Computed values

* monoclinic HBiS2 in C2/m: rVV10 mean nearest-neighbour (NN) separation for bismuth 2.764 Å